Relaxed structures from a DFT study of V2AlC (P63/mmc); MAX-phase structure, in tension along [2-1-10]

They can include metastable forms, forms that only their symmetry keeps from distorting, and reference structures, such as a clean host or a free molecule. Many lattices were held, and may come from another functional.

The crystal (V2AlC), relaxed in r2SCAN with its tensile strain held at 1% and its other strains free:
{"group": "Cmcm", "cell": {"a": 2.913, "b": 4.988, "c": 13.08}, "sites": [["Al", "4c", 0, 0.3308, 0.25], ["C", "4a", 0, 0, 0], ["V", "8f", 0, 0.3339, 0.5856]]}

The crystal (V2AlC), relaxed in r2SCAN with its tensile strain held at 2.5% and its other strains free:
{"group": "Cmcm", "cell": {"a": 2.957, "b": 4.975, "c": 13.03}, "sites": [["Al", "4c", 0, 0.327, 0.75], ["C", "4a", 0, 0, 0], ["V", "8f", 0, 0.3346, 0.0854]]}

The crystal (V2AlC), relaxed in r2SCAN with its tensile strain held at 5% and its other strains free:
{"group": "Cmcm", "cell": {"a": 3.029, "b": 4.952, "c": 12.947}, "sites": [["Al", "4c", 0, 0.3206, 0.25], ["C", "4a", 0, 0, 0], ["V", "8f", 0, 0.3358, 0.5852]]}

The crystal (V2AlC), relaxed in r2SCAN with its tensile strain held at 7.5% and its other strains free:
{"group": "Cmcm", "cell": {"a": 3.101, "b": 4.929, "c": 12.865}, "sites": [["Al", "4c", 0, 0.3139, 0.25], ["C", "4a", 0, 0, 0], ["V", "8f", 0, 0.3372, 0.585]]}

The crystal (V2AlC), relaxed in r2SCAN with its tensile strain held at 10% and its other strains free:
{"group": "Cmcm", "cell": {"a": 3.173, "b": 4.908, "c": 12.778}, "sites": [["Al", "4c", 0, 0.307, 0.25], ["C", "4a", 0, 0, 0], ["V", "8f", 0, 0.3388, 0.5848]]}

The crystal (V2AlC), relaxed in r2SCAN with its tensile strain held at 12.5% and its other strains free:
{"group": "Cmcm", "cell": {"a": 3.245, "b": 4.896, "c": 12.673}, "sites": [["Al", "4c", 0, 0.1997, 0.75], ["C", "4b", 0, 0.5, 0], ["V", "8f", 0, 0.1595, 0.0844]]}

The crystal (V2AlC), relaxed in r2SCAN with its tensile strain held at 15% and its other strains free:
{"group": "Cmcm", "cell": {"a": 3.317, "b": 4.892, "c": 12.559}, "sites": [["Al", "4c", 0, 0.2947, 0.25], ["C", "4a", 0, 0, 0], ["V", "8f", 0, 0.3416, 0.5838]]}

The crystal (V2AlC), relaxed in r2SCAN with its tensile strain held at 17.5% and its other strains free:
{"group": "Cmcm", "cell": {"a": 3.389, "b": 4.893, "c": 12.444}, "sites": [["Al", "4c", 0, 0.29, 0.25], ["C", "4a", 0, 0, 0], ["V", "8f", 0, 0.3423, 0.5829]]}

The crystal (V2AlC), relaxed in r2SCAN with its tensile strain held at 20% and its other strains free:
{"group": "Cmcm", "cell": {"a": 3.461, "b": 4.88, "c": 12.367}, "sites": [["Al", "4c", 0, 0.2847, 0.25], ["C", "4a", 0, 0, 0], ["V", "8f", 0, 0.3433, 0.582]]}

The crystal (V2AlC), relaxed in r2SCAN with its tensile strain held at 25% and its other strains free:
{"group": "Cmcm", "cell": {"a": 3.606, "b": 4.806, "c": 12.227}, "sites": [["Al", "4c", 0, 0.2372, 0.75], ["C", "4b", 0, 0.5, 0], ["V", "8f", 0, 0.1523, 0.0812]]}

The crystal (V2AlC), relaxed in r2SCAN with its tensile strain held at 27.5% and its other strains free:
{"group": "Cmcm", "cell": {"a": 3.678, "b": 4.544, "c": 12.05}, "sites": [["Al", "4c", 0, 0.13, 0.25], ["C", "4a", 0, 0, 0], ["V", "8f", 0, 0.3567, 0.5851]]}

The crystal (V2AlC), relaxed in r2SCAN with its tensile strain held at 22.5% and its other strains free:
{"group": "Cmcm", "cell": {"a": 3.534, "b": 4.842, "c": 12.299}, "sites": [["Al", "4c", 0, 0.2739, 0.25], ["C", "4a", 0, 0, 0], ["V", "8f", 0, 0.3454, 0.5817]]}

The crystal (V2AlC), relaxed in PBEsol with its tensile strain held at 1% and its other strains free:
{"group": "Cmcm", "cell": {"a": 2.908, "b": 4.98, "c": 12.994}, "sites": [["Al", "4c", 0, 0.3309, 0.75], ["C", "4a", 0, 0, 0], ["V", "8f", 0, 0.3339, 0.085]]}

The crystal (V2AlC), relaxed in PBEsol with its tensile strain held at 2.5% and its other strains free:
{"group": "Cmcm", "cell": {"a": 2.951, "b": 4.97, "c": 12.939}, "sites": [["Al", "4c", 0, 0.3273, 0.25], ["C", "4a", 0, 0, 0], ["V", "8f", 0, 0.3348, 0.5848]]}

The crystal (V2AlC), relaxed in PBEsol with its tensile strain held at 5% and its other strains free:
{"group": "Cmcm", "cell": {"a": 3.023, "b": 4.953, "c": 12.854}, "sites": [["Al", "4c", 0, 0.1786, 0.75], ["C", "4b", 0, 0.5, 0], ["V", "8f", 0, 0.1641, 0.0845]]}

The crystal (V2AlC), relaxed in PBEsol with its tensile strain held at 7.5% and its other strains free:
{"group": "Cmcm", "cell": {"a": 3.095, "b": 4.932, "c": 12.766}, "sites": [["Al", "4c", 0, 0.3153, 0.25], ["C", "4a", 0, 0, 0], ["V", "8f", 0, 0.3372, 0.5842]]}

The crystal (V2AlC), relaxed in PBEsol with its tensile strain held at 10% and its other strains free:
{"group": "Cmcm", "cell": {"a": 3.167, "b": 4.912, "c": 12.674}, "sites": [["Al", "4c", 0, 0.3088, 0.25], ["C", "4a", 0, 0, 0], ["V", "8f", 0, 0.339, 0.5841]]}

The crystal (V2AlC), relaxed in PBEsol with its tensile strain held at 12.5% and its other strains free:
{"group": "Cmcm", "cell": {"a": 3.239, "b": 4.895, "c": 12.575}, "sites": [["Al", "4c", 0, 0.3013, 0.25], ["C", "4a", 0, 0, 0], ["V", "8f", 0, 0.341, 0.5837]]}

The crystal (V2AlC), relaxed in PBEsol with its tensile strain held at 15% and its other strains free:
{"group": "Cmcm", "cell": {"a": 3.311, "b": 4.884, "c": 12.46}, "sites": [["Al", "4c", 0, 0.205, 0.75], ["C", "4b", 0, 0.5, 0], ["V", "8f", 0, 0.1573, 0.0832]]}

The crystal (V2AlC), relaxed in PBEsol with its tensile strain held at 17.5% and its other strains free:
{"group": "Cmcm", "cell": {"a": 3.383, "b": 4.881, "c": 12.357}, "sites": [["Al", "4c", 0, 0.2889, 0.25], ["C", "4a", 0, 0, 0], ["V", "8f", 0, 0.3436, 0.5823]]}

The crystal (V2AlC), relaxed in PBEsol with its tensile strain held at 20% and its other strains free:
{"group": "Cmcm", "cell": {"a": 3.455, "b": 4.867, "c": 12.268}, "sites": [["Al", "4c", 0, 0.2832, 0.25], ["C", "4a", 0, 0, 0], ["V", "8f", 0, 0.3447, 0.5817]]}

The crystal (V2AlC), relaxed in PBEsol with its tensile strain held at 25% and its other strains free:
{"group": "Cmcm", "cell": {"a": 3.599, "b": 4.779, "c": 12.102}, "sites": [["Al", "4c", 0, 0.2566, 0.25], ["C", "4a", 0, 0, 0], ["V", "8f", 0, 0.3493, 0.5816]]}

The crystal (V2AlC), relaxed in PBEsol with its tensile strain held at 27.5% and its other strains free:
{"group": "Cmcm", "cell": {"a": 3.671, "b": 4.543, "c": 11.901}, "sites": [["Al", "4c", 0, 0.1123, 0.25], ["C", "4a", 0, 0, 0], ["V", "8f", 0, 0.3585, 0.5849]]}

The crystal (V2AlC), relaxed in PBEsol with its tensile strain held at 22.5% and its other strains free:
{"group": "Cmcm", "cell": {"a": 3.527, "b": 4.823, "c": 12.19}, "sites": [["Al", "4c", 0, 0.2294, 0.75], ["C", "4b", 0, 0.5, 0], ["V", "8f", 0, 0.1531, 0.0817]]}

The crystal (V2AlC), relaxed in RPBE with its tensile strain held at 1% and its other strains free:
{"group": "Cmcm", "cell": {"a": 2.952, "b": 5.055, "c": 13.19}, "sites": [["Al", "4c", 0, 0.331, 0.75], ["C", "4a", 0, 0, 0], ["V", "8f", 0, 0.3338, 0.0848]]}

The crystal (V2AlC), relaxed in RPBE with its tensile strain held at 2.5% and its other strains free:
{"group": "Cmcm", "cell": {"a": 2.996, "b": 5.045, "c": 13.136}, "sites": [["Al", "4c", 0, 0.1723, 0.75], ["C", "4b", 0, 0.5, 0], ["V", "8f", 0, 0.1655, 0.0846]]}

The crystal (V2AlC), relaxed in RPBE with its tensile strain held at 5% and its other strains free:
{"group": "Cmcm", "cell": {"a": 3.069, "b": 5.028, "c": 13.049}, "sites": [["Al", "4c", 0, 0.3225, 0.25], ["C", "4a", 0, 0, 0], ["V", "8f", 0, 0.3356, 0.5843]]}

The crystal (V2AlC), relaxed in RPBE with its tensile strain held at 7.5% and its other strains free:
{"group": "Cmcm", "cell": {"a": 3.142, "b": 5.008, "c": 12.966}, "sites": [["Al", "4c", 0, 0.3166, 0.25], ["C", "4a", 0, 0, 0], ["V", "8f", 0, 0.3367, 0.584]]}

The crystal (V2AlC), relaxed in RPBE with its tensile strain held at 10% and its other strains free:
{"group": "Cmcm", "cell": {"a": 3.215, "b": 4.988, "c": 12.875}, "sites": [["Al", "4c", 0, 0.3108, 0.25], ["C", "4a", 0, 0, 0], ["V", "8f", 0, 0.3382, 0.5838]]}

The crystal (V2AlC), relaxed in RPBE with its tensile strain held at 12.5% and its other strains free:
{"group": "Cmcm", "cell": {"a": 3.288, "b": 4.976, "c": 12.771}, "sites": [["Al", "4c", 0, 0.3041, 0.75], ["C", "4a", 0, 0, 0], ["V", "8f", 0, 0.3399, 0.0834]]}

The crystal (V2AlC), relaxed in RPBE with its tensile strain held at 15% and its other strains free:
{"group": "Cmcm", "cell": {"a": 3.361, "b": 4.972, "c": 12.652}, "sites": [["Al", "4c", 0, 0.2987, 0.75], ["C", "4a", 0, 0, 0], ["V", "8f", 0, 0.3414, 0.0827]]}

The crystal (V2AlC), relaxed in RPBE with its tensile strain held at 17.5% and its other strains free:
{"group": "Cmcm", "cell": {"a": 3.434, "b": 4.969, "c": 12.56}, "sites": [["Al", "4c", 0, 0.2052, 0.75], ["C", "4b", 0, 0.5, 0], ["V", "8f", 0, 0.158, 0.0817]]}

The crystal (V2AlC), relaxed in RPBE with its tensile strain held at 20% and its other strains free:
{"group": "Cmcm", "cell": {"a": 3.507, "b": 4.951, "c": 12.496}, "sites": [["Al", "4c", 0, 0.2105, 0.75], ["C", "4b", 0, 0.5, 0], ["V", "8f", 0, 0.1569, 0.0809]]}

The crystal (V2AlC), relaxed in RPBE with its tensile strain held at 22.5% and its other strains free:
{"group": "Cmcm", "cell": {"a": 3.58, "b": 4.911, "c": 12.443}, "sites": [["Al", "4c", 0, 0.2795, 0.25], ["C", "4a", 0, 0, 0], ["V", "8f", 0, 0.3452, 0.5808]]}

The crystal (V2AlC), relaxed in RPBE with its tensile strain held at 25% and its other strains free:
{"group": "Cmcm", "cell": {"a": 3.653, "b": 4.878, "c": 12.352}, "sites": [["Al", "4c", 0, 0.2686, 0.25], ["C", "4a", 0, 0, 0], ["V", "8f", 0, 0.3471, 0.5805]]}

The crystal (V2AlC), relaxed in RPBE with its tensile strain held at 27.5% and its other strains free:
{"group": "Cmcm", "cell": {"a": 3.726, "b": 4.784, "c": 12.191}, "sites": [["Al", "4c", 0, 0.2365, 0.25], ["C", "4a", 0, 0, 0], ["V", "8f", 0, 0.3504, 0.5823]]}

The crystal (V2AlC), relaxed in RPBE with its tensile strain held at 26.25% and its other strains free:
{"group": "Cmcm", "cell": {"a": 3.69, "b": 4.836, "c": 12.27}, "sites": [["Al", "4c", 0, 0.2463, 0.75], ["C", "4b", 0, 0.5, 0], ["V", "8f", 0, 0.1516, 0.0813]]}

The crystal (V2AlC), relaxed in RPBE with its tensile strain held at 24.11% and its other strains free:
{"group": "Cmcm", "cell": {"a": 3.627, "b": 4.887, "c": 12.365}, "sites": [["Al", "4c", 0, 0.2706, 0.25], ["C", "4a", 0, 0, 0], ["V", "8f", 0, 0.3464, 0.5808]]}
